Calculated properties

crystal, symmetry, case, theory, remark, result, experiment
tetragonal GaInAg2, "P4/mmm, no. 123", -, r²SCAN+rVV10+SOC, doubtful, Fermi velocity averaged over the Fermi surface 11.70 10⁵ m/s, -
D022 vanadium trialuminide, -, -, PW91, -, Fermi velocity averaged over the Fermi surface 2.120 10⁵ m/s, -
tetragonal Al2TaZr, "P4/mmm, no. 123", -, PBEsol+SOC, doubtful, Fermi velocity averaged over the Fermi surface 4.770 10⁵ m/s, -
RhAl3, P-6m2, -, GGA-PBEsol, doubtful, Fermi velocity averaged over the Fermi surface 5.534 10⁵ m/s, -
α-Zr, P63/mmc, +1.2% uniaxial strain along [11-20], r²SCAN, doubtful, Fermi velocity averaged over the Fermi surface 3.417 10⁵ m/s, -
tetragonal tin monosulfide, "P4_2/mmc, no. 131", with the lattice vectors of PtS, GGA-PBEsol, doubtful, Fermi velocity averaged over the Fermi surface 5.617 10⁵ m/s, -
AuIn2Sn, P-6m2, on the lattice of AuAg2Sn, r²SCAN, doubtful, Fermi velocity averaged over the Fermi surface 11.34 10⁵ m/s, -
B2 CuPd, -, -, GGA-PBE, -, Fermi velocity averaged over the Fermi surface 3.775 10⁵ m/s, -
hexagonal tantalum phosphide, "P6_3/mmc, no. 194", with the lattice vectors of VP, r²SCAN, doubtful, Fermi velocity averaged over the Fermi surface 4.622 10⁵ m/s, -
cubic SnAl2, "Fm-3m, no. 225", with the lattice vectors of Mg2Sn, GGA-PBE, -, Fermi velocity averaged over the Fermi surface 7.853 10⁵ m/s, -
CsCl-type MgPd, Pm-3m, -, GGA-PBE, doubtful, Fermi velocity averaged over the Fermi surface 6.241 10⁵ m/s, -
B2 RuSc, -, -, r²SCAN, doubtful, Fermi velocity averaged over the Fermi surface 5.724 10⁵ m/s, -
rhombohedral CdAg2, "R-3m, no. 166", with the lattice vectors of Ag2In, revPBE, doubtful, Fermi velocity averaged over the Fermi surface 11.74 10⁵ m/s, -
silver, -, -, AM05, -, Fermi velocity averaged over the Fermi surface 14.15 10⁵ m/s; orientationally averaged unscreened plasma frequency 9.217 eV; orientation-averaged ρλ product 8.343 10⁻¹⁶ Ω m², plasma energy = 8.88 eV (Drude fit to reflectance)
hexagonal Al2CuPt, "P-6m2, no. 187", -, DFT-LDA, doubtful, Fermi velocity averaged over the Fermi surface 6.830 10⁵ m/s, -
tetragonal Cu2AgRu, "P4/mmm, no. 123", -, r²SCAN, doubtful, Fermi velocity averaged over the Fermi surface 4.740 10⁵ m/s, -
Pb, I41/amd, -, GGA-PBEsol, doubtful, Fermi velocity averaged over the Fermi surface 11.72 10⁵ m/s, -
HfTaN2, P-6m2, -, GGA-PBEsol, doubtful, Fermi velocity averaged over the Fermi surface 4.967 10⁵ m/s, -
trigonal VTaSi, "P3m1, no. 156", -, rev-vdW-DF2, doubtful, Fermi velocity averaged over the Fermi surface 3.341 10⁵ m/s, -
hcp Cd, P63/mmc, -, RPBE+D3, -, Fermi velocity averaged over the Fermi surface 11.83 10⁵ m/s, -
hcp Re, P63/mmc, -3% biaxial strain in the (10-10) plane, GGA-PBE, doubtful, Fermi velocity averaged over the Fermi surface 4.691 10⁵ m/s, -
hexagonal CuZn, "P6_3/mmc, no. 194", -, r²SCAN, doubtful, Fermi velocity averaged over the Fermi surface 10.18 10⁵ m/s, -
L12 Pt3Lu, -, -, GGA-PBE, doubtful, Fermi velocity averaged over the Fermi surface 3.977 10⁵ m/s, -
hcp Mg, P63/mmc, +3% biaxial strain in the (10-10) plane, GGA-PBEsol, doubtful, Fermi velocity averaged over the Fermi surface 9.601 10⁵ m/s; strain energy per atom 4.349 meV per atom, -